Q: What does r2SCAN meta-GGA give for orthorhombic InGaSn2S5 in Cmc2_1?
A: The r2SCAN gap without the coupling is 0.90 eV.

Task: estimate the r2SCAN meta-GGA result for PbCuScSeS2 in Cmcm.
Answer: r2SCAN gap without the coupling 0.98 eV

Task: estimate the r2SCAN meta-GGA result for Na3Sc2V3O12 in Ia-3d.
Answer: r2SCAN gap without the coupling 3.60 eV

Task: estimate the r2SCAN meta-GGA result for monoclinic CdAs2 in P2_1/c.
Answer: r2SCAN gap without the coupling 0.26 eV
When CdAs2 (tetragonal, I4122) is measured, the band gap is 1.0 eV.

Q: What does r2SCAN meta-GGA give for tetragonal AgPdAuF6 in P4_2nm?
A: The r2SCAN gap without the coupling is 0.57 eV.

Q: What does r2SCAN meta-GGA give for monoclinic NaTlBe2F6 in C2/c?
A: The r2SCAN gap without the coupling is 5.76 eV.

Q: What does r2SCAN meta-GGA give for orthorhombic Ba5As4 in Cmce?
A: The r2SCAN gap without the coupling is 0.83 eV.

Q: What does r2SCAN meta-GGA give for hexagonal CsMgI3 in P6_3/mmc?
A: The r2SCAN gap without the coupling is 3.68 eV.
In the lab, it shows a band gap of 4.8 eV (CsNiCl3 type, approximate value).

Task: estimate the r2SCAN meta-GGA result for TlBiCu2Cl6 in R-3.
Answer: r2SCAN gap without the coupling 2.19 eV

Q: What does r2SCAN meta-GGA give for trigonal CaMg2BiP in P3m1?
A: The r2SCAN gap without the coupling is 1.01 eV.

Task: estimate the r2SCAN meta-GGA result for monoclinic MoB2O6 in C2.
Answer: r2SCAN gap without the coupling 3.12 eV

Task: estimate the r2SCAN meta-GGA result for monoclinic Y2Ag3BiS6 in C2/m.
Answer: r2SCAN gap without the coupling 1.52 eV